Computed values

Calculations on SnPb₄S₃Se₂ in Imm2, No. 44 with HISS+SOC yield a calculated smallest valence-to-conduction band gap at the same k-point of 0.230 eV.

Calculations on the (112̄0) facet of Pt-Ni-Cu compound PtNi₂Cu₃ in P6̄m2, No. 187 (6.4 Å thick film) with r2SCAN yield a near-Fermi-level density of states (DOS, window half-width ≈ 0.2 eV) of 0.718 states/eV per atom, a spin polarisation of the electronic states near the Fermi level of -48.62 % and a largest atomic spin magnetic moment of 0.851 μ_B.

Calculations on Br substituting for Se (site 2 of 6) in Bi3InSe6 in P21/m (1 in 24) with r2SCAN+D3(BJ)-ATM (remark: doubtful) yield a substitution energy E_sub of -0.46 eV.

With PET-OMAD-S (machine-learned potential), we obtain for the Mg-Rh-Cu compound Mg₃RhCu₂ in P4/mmm, No. 123 (remark: without LO-TO splitting) a highest-frequency Γ mode without LO–TO splitting of 317 cm⁻¹.

With r2SCAN, we obtain for a tantalum-on-platinum substitution in tetragonal platinous sulfide (sublattice concentration 1/16) a lattice parameter a of 3.501 Å, a lattice constant c of 6.141 Å, an average nearest-neighbor distance at the 4-coordinate dopant site of 2.459 Å and a ΔV_atom/V_atom of 0.820 %.

Calculations on a neutral carbon-site vacancy (site 1 of 2) in zirconium niobium carbide (ZrNb₂C₃) in Immm, No. 71 (vs. pure elements, 30 atoms/cell) with PBEsol yield a defect formation enthalpy ΔH_f of 0.12 eV.

Calculations on the (112̄0) facet of U-Hg compound UHg₂ in P6/mmm, No. 191 (10.1 Å thick film) with PBEsol yield a surface formation energy of 1.08 J m⁻².

With HISS, we obtain for a tin-on-manganese substitution in manganese aluminum in Pm3̄m, No. 221 (sublattice concentration 1/16) a near-Fermi-level density of states (DOS, window half-width ≈ 0.4 eV) of 0.329 states/eV per atom, a spin polarisation of the electronic states near the Fermi level of -30.47 % and a largest atomic spin magnetic moment of 4.225 μ_B.

With HSE06, we obtain for Al₇GaN₇As in Pm, No. 6 (remark: doubtful) a calculated largest energy gap near the Fermi level of 0.649 eV.

With HSE06, we obtain for Cd substituting for Li in LiBeSb in Cmc21 (1 in 8) (remark: doubtful: it includes the strain energy of another functional's geometry) a substitution energy E_sub of 2.75 eV.

Calculations on TaNbGe4 in C2/m with TM (remark: doubtful: it includes the strain energy of another functional's geometry) yield a ΔH_f of -0.42 eV/atom.

With PBEsol, we obtain for the (110) facet of V-W-Cr compound VWCr₂ in Fm3̄m, No. 225 (8.3 Å thick film) a surface formation energy of 3.43 J m⁻².

Calculations on the Sc-Hf-Zr-Al compound ScHfZrAl₃ in Imm2, No. 44 with OFR2 yield a near-Fermi-level density of states (DOS, window half-width ≈ 0.4 eV) of 0.738 states/eV per atom.

With MACE-MPA-0 (machine-learned potential), we obtain for the (110) facet of Mg-Sc-Ir compound MgSc₂Ir in Fm3̄m, No. 225 (4.7 Å thick film) a surface formation energy of 0.96 J m⁻².

Calculations on a rhodium-on-zinc substitution in indium gallium zinc oxide in R3m, No. 160 (sublattice concentration 1/7) with HSE06 (remark: doubtful) yield a calculated largest energy gap near the Fermi level of 1.181 eV and a total magnetization of the cell of 1 μ_B. Measurements on undoped InGaZnO4 (R-3m) find a band gap of 3.5 eV (single crystal).

Calculations on ordered K₀.₅Li₀.₅Br in Cmcm, No. 63 with PBEsol yield a lowest q = 0 optical phonon frequency ν_opt (minus sign if imaginary) of -29.19 cm⁻¹.

Calculations on a fluorine-on-phosphorus substitution in cadmium germanium diphosphide chalcopyrite (sublattice concentration 1/16) with vdW-DF (remark: doubtful: it includes the strain energy of another functional's geometry) yield a substitution energy E_sub of -1.74 eV.

With PBEsol, we obtain for Zn₅CdS₂Se₄ in P1, No. 1 a lattice parameter a of 3.975 Å, a b of 6.892 Å and a lattice constant c of 10.52 Å.

Calculations on a 2D form of niobium selenide (Nb₅Se₂) in I4/mmm, No. 139 (1L) with r2SCAN yield a near-Fermi-level density of states (DOS, window half-width ≈ 0.2 eV) of 0.723 states/eV per atom.

Calculations on Ba₆As₄BiSb in P31m, No. 157 with HSE06 yield a ΔH_f of -1.18 eV/atom.

Calculations on yttrium aluminum indium nitride (YAl₂InN₄) in P2/m, No. 10 with PBEsol yield a static relative permittivity of 32.8.

With LDA, we obtain for a neutral scandium-on-vanadium antisite defect in V₂Sc₂GeSi in P4mm, No. 99 (24-atom simulation cell) a near-Fermi-level density of states (DOS, window half-width ≈ 0.4 eV) of 0.876 states/eV per atom, a total magnetization of the cell of 0.000 μ_B and a largest atomic spin magnetic moment of 0.000 μ_B.

Calculations on a neutral selenium-site vacancy (next to 1 Al, 1 In and 1 Zn) in zinc indium aluminum selenide (Zn₃InAlSe₆) in R3, No. 146 (vs. pure elements, 33 atoms/cell) with LDA (remark: doubtful: it includes the strain energy of another functional's geometry) yield a defect formation enthalpy ΔH_f of 2.54 eV.

With r2SCAN+D3(BJ), we obtain for a neutral rhodium-on-vanadium antisite defect in Zr-V-Rh compound ZrVRh₆ in P4/mmm, No. 123 (vs. pure elements, 32 atoms/cell) a defect formation enthalpy ΔH_f of 2.24 eV.